DFT results

Compound, Space group, System, Functional, Computed band gap [eV]
LiHg₂InSe₂S₂, P4̄, "ε_biax = +2% in the (001) plane, all other strains zero", HSE03, 1.27